Computed values

Crystal  Case  Theory  Computed thin-slab energy gap before the reaction step, taking surface states into account [eV]  HOMO level of the slab before the etch step (E_vac = 0) [eV]  LUMO level of the slab before the etch step (E_vac = 0) [eV]  Computed electronic band gap of the thin slab model at the end of the step, including surface states, with any evolved gas removed [eV]  top of the slab's occupied states relative to vacuum at the end of the step, with any evolved gas removed [eV]  Lowest unoccupied energy level of the slab relative to vacuum after the reaction step and removal of any gaseous product [eV]
α-cristobalite SiO2(101) with 4.9 single silanols per nm²  etch step (*CH2)SiF(CH3)2 + HF(g) + NH3(g) → *CH3 + NH3(g) + SiF2(CH3)2(g) (HF breaking the last Si-C back bond, with NH3 as the proton's relay), 1.63 nm² cell  HSE06-D3(BJ)//r2SCAN+rVV10  7.31  -8.32  -1.01  7.57  -8.84  -1.27